DFT results

| compound | symmetry | system | method | result |
|---|---|---|---|---|
| monoclinic Ni6CuAl5 | C2/m, #12 | nickel-site rhodium (RhNi) (next to 7 Al, 1 Cu and 6 Ni), on 1 of 12 sublattice sites | HSE06 | DOS within ~0.4 eV of EF 0.368 states/eV per atom |
| orthorhombic CaNi2P4(010) | Fddd, #70 | slab thickness = 9.2 Å | r²SCAN+rVV10 | surface energy σ 1.28 J m-2 |
| Ta3TiCo12 | Immm | - | EAM (force field) | K0 202 GPa |
| tetragonal PtAuCuIn | I-4m2, #119 | - | PBEsol | elastic-constant Debye temperature TD 215.8 K |